With HSE, we obtain for Ru8Si (space group I4/mmm) (under uniaxial strain of -2.4% in the [110] direction) a computed E_g of 0.00 eV.

Calculations on C2H18CdN2O12S2 (space group P-1) (under 1 GPa pressure) with HSE06+D3(BJ) yield a computed E_g of 6.58 eV.

Calculations on HfZrSnTe6 (space group P3m1) (+1.6% biaxial strain parallel to (11-20), zero out-of-plane strain) with HSE yield a computed E_g of 0.00 eV.

With HSE06+D3, we obtain for Hf4O4TeS3 (space group Pmm2) (remark: doubtful: the cells may differ in a second way, such as a distortion that only some of them made, so their differences needn't come from the stated change) a computed E_g of 1.35 eV.

Calculations on Re2MoTe6 (space group C2/m) with vdW-DF2 yield a computed E_g of 0.00 eV.

Calculations on YCuSi (space group P4/nmm) (at 1.5 GPa) with GGA-PBEsol yield a computed E_g of 0.00 eV.

With B3LYP+SOC, we obtain for Ga6AlPSb6 (space group Imm2) (-2% biaxial strain in the (001) plane) a computed E_g of 1.04 eV.

With HSE, we obtain for TiNi2Ga (space group P4/mmm) ((001)-plane biaxial strain: -0.8%) a computed E_g of 0.00 eV.

With GGA-PBEsol, we obtain for Ru2PtPdNi4 (space group Pmm2) (same cell size and shape as Fe2PtPdNi4) a computed E_g of 0.00 eV.

Calculations on C22H10Cl4N2 (space group P-1) with DD-RSH-CAM yield a computed E_g of 3.13 eV.

Calculations on Zr2ZnAl (space group Pmmm) with HSE12 yield a computed E_g of 0.00 eV.

Calculations on CoPtCu2Al4 (space group P4mm) with HSE03 yield a computed E_g of 0.00 eV.